DFT results

Sn₂Al₂Ba (space group P4/nmm) was studied in r²SCAN+SOC, where its mean atomic volume equals 28 Å^3/atom.
Within DFT-LDA, GaAgBaGe₂ (space group I4̄m2) (remark: without LO-TO splitting) is found to have a highest-frequency Γ mode without LO–TO splitting of 219 1/cm.
Within r2SCAN meta-GGA, Fe_{Ru} in 4H-barium ruthenate (space group P6₃/mmc) (1 in 8) (remark: doubtful: the cells may be in different spin or electronic states, so their differences needn't come from the stated change) is found to have a unit-cell edge length a of 5.749 angstrom, a c-axis length of 9.554 angstrom and a per-atom volume change ΔV/V0 of 1.460 %.
Ni_{Cu} in chalcopyrite copper aluminum diselenide (space group I4̄2d) (10% Ni) was studied in PBEsol+DMFT, where its largest persistent d-electron local moment in the paramagnet equals 0.955 μ_B and its instantaneous d-shell moment (maximum over sites) equals 1.034 μ_B.
NaLi3O4 (space group Cm) was studied in RPA@r²SCAN (remark: doubtful: the cell and its end members may not have kept one structure), where its E_mix (ref. LiO and NaO, both C2/m) equals 59.87 meV per atom.
Within DFT (PBEsol), Ga_{Zn} in ZnPtSr (space group P6₃/mmc) (1 in 8) (remark: doubtful) is found to have a density of electronic states g(E) within roughly 0.4 eV on either side of the Fermi level of 0.377 states/eV per atom.
Ti_{W} in δ-tungsten mononitride (1 in 18) was studied in DFT (PBEsol), where its substitutional energy equals -4.2 eV.
Within rMS-RPBEl, Ga₅Ru₆Ta(010) (space group Cmmm) (19.2 Å film) (remark: doubtful: it includes the strain energy of another functional's geometry) is found to have a γ_surf of 1.9 J/m².
Neutral V_{Y} in HfY₂P₃ (space group I4/mmm) (30-atom cell) was studied in r2SCAN meta-GGA, where its density of electronic states g(E) within roughly 0.4 eV on either side of the Fermi level equals 0.160 states/eV per atom.
Within PBEsol+D3(BJ), BiSrLi(100) (space group P4/nmm) (4.8 Å film) is found to have an E_vac − E_CBM of 2.5 eV.
Within DFT (PBEsol), In₂PdLa(001) (space group Cmcm) (14.9 Å film) is found to have an electron work function of 3.9 eV.
Within MACE-MPA-0 (machine-learned potential), Ni₄Pd₂FeMn (space group Pm) is found to have a heat of formation of -0.1 eV/atom.
A thin film exposing the (010) face of Y₆C₂NTe₃ (about 11 Å thick ({11-20} on the underlying hexagonal axes)) was studied in r2SCAN meta-GGA, where its electron work function equals 3.1 eV.
Al_{Zn} (site 3 of 4) in ordered ZnS₀.₅Se₀.₅ (space group Pmc2₁) (1 in 16) was studied in r²SCAN+SOC, where its substitutional energy equals 1.3 eV.
Within DFT-LDA, P_{C} (next to 4 Ge) in Ge₆Si₅C₃ (space group Cm) (1 in 6) is found to have a density of electronic states g(E) within roughly 0.4 eV on either side of the Fermi level of 0.126 states/eV per atom.
MnLiCl₃ (space group R3̄) was studied in DFT-LDA (remark: doubtful), where its average electron effective mass equals 2.83 m_e.
CuAu₂(001) (space group Pnma) (8.3 Å film) was studied in r2SCAN meta-GGA (remark: doubtful), where its electron work function equals 4.6 eV.
W₃NbTa₃ (space group Amm2) was studied in PET-MAD-S 1.6 (machine-learned potential), where its heat of formation equals -0.1 eV/atom.
Te substituting for Se (6-fold site) in Nb3Se4 (space group P63/m) (1 in 24) was studied in HSEsol, where its density of electronic states g(E) within roughly 0.4 eV on either side of the Fermi level equals 0.290 states/eV per atom.
Within r2SCAN meta-GGA, GaIrYLa (space group Amm2) is found to have a density of electronic states g(E) within roughly 0.2 eV on either side of the Fermi level of 0.744 states/eV per atom and a mean Fermi speed of 3.475 10⁵ m/s.
Within MS1, a neutral Sb vacancy (site 4 of 4) in In3AlSb4 (space group P3m1) (32-atom cell) is found to have a calculated energy of the lowest unoccupied state relative to the highest occupied state of 0.000 eV.
Se substituting for Ag (5-fold site) in Ag6SiSO8 (space group I41/amd) (1 in 12) was studied in N12 (remark: doubtful: it includes the strain energy of another functional's geometry), where its substitutional energy equals 0.5 eV.
Within HSE06 hybrid DFT, AlMo(001) (space group Fd3̄m) (7.7 Å film) (remark: doubtful: it includes the strain energy of another functional's geometry) is found to have a γ_surf of 2.6 J/m².
Zr12C6As2PSe3 (space group P-62m) was studied in HSE06 hybrid DFT, where its heat of formation equals -1.3 eV/atom.